rubidium potassium tin arsenide RbKSn2As2 (P3m1); r2SCAN+rVV10; 5p orbital population per Sn atom (occupied states) 2.5; centre of gravity of the occupied Sn 5p states with respect to the top of the valence band -2.76 eV; 4s orbital population per As atom (occupied states) 1.7; centre of gravity of the occupied As 4s states with respect to the top of the valence band -10.57 eV; 4p orbital population per As atom (occupied states) 3.8; centre of gravity of the occupied As 4p states with respect to the top of the valence band -2.58 eV